{"compound": "gallium nitride (GaN)", "system": "F in an interstitial position (F(i))", "method": "DD-RSH-CAM", "distance between F and its nearest neighbor N in the +1 charge state [Å]": 1.46, "distance between F and its nearest neighbor Ga in the 0 charge state [Å]": 1.87, "distance between F and its nearest neighbor Ga in the -1 charge state [Å]": 1.97}
{"compound": "wurtzite InN", "space_group": "P63mc", "system": "interstitial F", "method": "HSE06", "distance between F and its nearest neighbor N in the +1 charge state [Å]": 1.55, "distance between F and its nearest neighbor In in the 0 charge state [Å]": 2.24, "distance between F and its nearest neighbor In in the -1 charge state [Å]": 2.23}